Computed values

## α-cristobalite SiO2(101) terminated by 4.9 non-geminal single silanol groups per nm², reaction O-Fe(C5H5)* + HCOOH → O-Fe(O2CH)* + CpH (co-reactant's ligand exchange; following O-H* + FeCp2 → O-Fe(C5H5)* + CpH; the grafted Fe is bonded to one O and one OH of the surface), 1.63 nm² surface cell
r2SCAN+rVV10 results
remark: this method missed its lab check on barriers
forward reaction barrier from the adsorbed state: 0.41 eV
energy of the transition state above the separated reactants: -0.51 eV
reverse activation energy from the adsorbed products: 0.49 eV
overall kinetic barrier for reaction and desorption (largest cumulative climb between any state and a later one): 0.81 eV